First-principles data

Task: estimate the PET-OMat-S (machine-learned potential) result for CoFe$_{2}$VTa$_{2}$ [No. 12].
Answer: formation enthalpy -0.24 eV/atom